Simulation summary

We ran r2SCAN on Nb1 Sb1 Ti2 (Ama2) and found that its formation energy is -0.41 eV per atom.

We ran r2SCAN on K1 Li1 Te1 (P4/nmm) and found that its formation energy is -1.28 eV per atom.